Compound & Symmetry & Theory & Remark & Excess enthalpy over a mechanical mixture of C2/m SrLaAgSe₃ and C2/m SrLaAgS₃ [meV/atom] \\
\hline
Sr2La2Ag2Se3S3 & Cm & PBEsol+D3(BJ) & doubtful: it includes the strain energy of another functional's geometry & 13.62 \\